1. dried amorphous SiO2, with strained, exposed Si and 1.4 free OH per nm², C atom (bonded to 2 H, C and S) of intact adsorbed BuSH, coverage 0.69 per nm²: HSE06 ΔSCF on r²SCAN+rVV10 geometries (remark: not checked against measurements; one small patch, and a learned potential made the glass; the surface is metastable, as it has a lower form) core-level C 1s binding-energy shift (relative to C bonded to 2 H, C and S in gaseous BuSH) 0.92 eV